First-principles data

monoclinic AgP3O8 (space group C2/m) was studied in MACE-MPA-0 (machine-learned potential), where its formation energy equals -1.90 eV/atom. WPtNi (space group I4mm) was studied in PET-OMat-S (machine-learned potential), where its formation energy equals -0.15 eV/atom. Within WC, monoclinic CdHg11S12 (space group Pm) (remark: doubtful: it includes the strain energy of another functional's geometry) is found to have a formation energy of -0.33 eV/atom. Within MACE-MPA-0 (machine-learned potential), V3Nb2Cr2 (space group C2/m) is found to have a formation energy of 0.04 eV/atom.